Q: What does MS1 give for orthorhombic B₄HgO₇ (Cmcm)?
A: The mean atomic volume is 8 Å³ per atom.

Q: What does HSE06 hybrid DFT give for Zr2WGe2 (P4/mbm)?
A: The mean atomic volume is 18 Å³ per atom.